Calculated properties

Formula & Space group & Functional & Calculated band gap [eV] \\
\hline
Ba4Sb4Te11 & Pnnm & r2SCAN+rVV10 & 0.9 \\